When AgTe₂I in C2 is calculated with r²SCAN+rVV10, the D_calc is 5.72 g/cm3, the decomposition energy ΔEd (compound minus competing phases) is 74 meV per atom and the cohesive energy (E_coh) is 2.48 eV atom⁻¹.
We ran r²SCAN+U on Cs₂FeTiO₄ in C2 and found that its D_calc is 3.98 g/cm3.
We ran r²SCAN+U+rVV10 on WICl2 in C2 and found that its enthalpy of formation is -0.71 eV atom⁻¹.
When Li₃La₃Tl₂In in P6̄2m is calculated with r2SCAN meta-GGA, the magnetic moment is 0.00 μ_B/atom.
When EuHg₃ in P6₃/mmc is calculated with r2SCAN meta-GGA, the magnetic moment is 0.00 μ_B/atom.
When Ti₂O₃ in C2/m is calculated with DFT (PBEsol), the magnetic moment is 0.00 μ_B/atom.
We ran r²SCAN+rVV10 on OsSbSe in P21/c and found that its calculated E_gap is 1.27 eV.
When BaAgAuTe2 in Pnma is calculated with r²SCAN+rVV10, the atomic volume is 29.3 Å^3/atom.
When Na₂ZnIn₂S₅ in P1̄ is calculated with r²SCAN+rVV10, the atomic volume is 20.0 Å^3/atom.
We ran r²SCAN+U on Mg₂VO₃ in C2/m and found that its D_calc is 4.27 g/cm3 and its decomposition energy ΔEd (compound minus competing phases) is 3 meV per atom.
When Ti₃N in Imma is calculated with r2SCAN meta-GGA, the atomic volume is 13.9 Å^3/atom.
When Pd₂PtS₆ in P2₁/c (treated as non-magnetic) is calculated with r²SCAN+rVV10, the D_calc is 5.75 g/cm3 and the cohesive energy (E_coh) is 4.07 eV atom⁻¹.